* LaPdAl5 (P4/mmm): r2SCAN imaginary dielectric function ε_2 (interband only) at 3 eV 16, imaginary dielectric function ε_2 (interband only) at 5 eV 7.2
* MgPd8In2 (C2/m): r2SCAN imaginary dielectric function ε_2 (interband only) at 3 eV 10, imaginary dielectric function ε_2 (interband only) at 5 eV 5.7
* titanium tantalum carbide (Ti5TaC3) (C2/m, no. 12): r2SCAN imaginary dielectric function ε_2 (interband only) at 3 eV 13, imaginary dielectric function ε_2 (interband only) at 5 eV 8.3
* Mg2Ni2Cu (P4/mbm): r2SCAN imaginary dielectric function ε_2 (interband only) at 0.5 eV 27, imaginary dielectric function ε_2 (interband only) at 0.75 eV 46, imaginary dielectric function ε_2 (interband only) at 1 eV 28, imaginary dielectric function ε_2 (interband only) at 1.25 eV 19, imaginary dielectric function ε_2 (interband only) at 1.5 eV 23, imaginary dielectric function ε_2 (interband only) at 2 eV 20
* intermetallic WPt5Zn4 (P4/mmm, no. 123): r2SCAN imaginary dielectric function ε_2 (interband only) at 0.5 eV 69, imaginary dielectric function ε_2 (interband only) at 0.75 eV 53, imaginary dielectric function ε_2 (interband only) at 1 eV 45, imaginary dielectric function ε_2 (interband only) at 1.25 eV 34, imaginary dielectric function ε_2 (interband only) at 1.5 eV 23, imaginary dielectric function ε_2 (interband only) at 2 eV 20
* PuSn3 (Pm-3m): r2SCAN imaginary dielectric function ε_2 (interband only) at 0.5 eV 82, imaginary dielectric function ε_2 (interband only) at 0.75 eV 74, imaginary dielectric function ε_2 (interband only) at 1 eV 76, imaginary dielectric function ε_2 (interband only) at 1.25 eV 63, imaginary dielectric function ε_2 (interband only) at 1.5 eV 47, imaginary dielectric function ε_2 (interband only) at 2 eV 31
* intermetallic Ag2Ga6Al (R3, no. 146): r2SCAN imaginary dielectric function ε_2 (interband only) at 3 eV 8.8, imaginary dielectric function ε_2 (interband only) at 5 eV 2.3
* intermetallic La2MgPt3Zn4 (P-4m2, no. 115): r2SCAN imaginary dielectric function ε_2 (interband only) at 3 eV 11, imaginary dielectric function ε_2 (interband only) at 5 eV 5.4
* intermetallic Sc4Ag3Ga (P4/mmm, no. 123): r2SCAN imaginary dielectric function ε_2 (interband only) at 3 eV 9.1, imaginary dielectric function ε_2 (interband only) at 5 eV 8.0
* intermetallic CaNi2Cu10 (Fmmm, no. 69): r2SCAN imaginary dielectric function ε_2 (interband only) at 3 eV 10, imaginary dielectric function ε_2 (interband only) at 5 eV 4.8
* intermetallic Ca6Mg2In (P-3m1, no. 164): r2SCAN imaginary dielectric function ε_2 (interband only) at 0.5 eV 80, imaginary dielectric function ε_2 (interband only) at 0.75 eV 44, imaginary dielectric function ε_2 (interband only) at 1 eV 29, imaginary dielectric function ε_2 (interband only) at 1.25 eV 18, imaginary dielectric function ε_2 (interband only) at 1.5 eV 12, imaginary dielectric function ε_2 (interband only) at 2 eV 6.3
* Sb3O7 (Imma, no. 74): r2SCAN imaginary dielectric function ε_2 (interband only) at 0.5 eV 0.99, imaginary dielectric function ε_2 (interband only) at 0.75 eV 0.23, imaginary dielectric function ε_2 (interband only) at 1 eV 0.10, imaginary dielectric function ε_2 (interband only) at 1.25 eV 0.07, imaginary dielectric function ε_2 (interband only) at 1.5 eV 0.05, imaginary dielectric function ε_2 (interband only) at 2 eV 0.10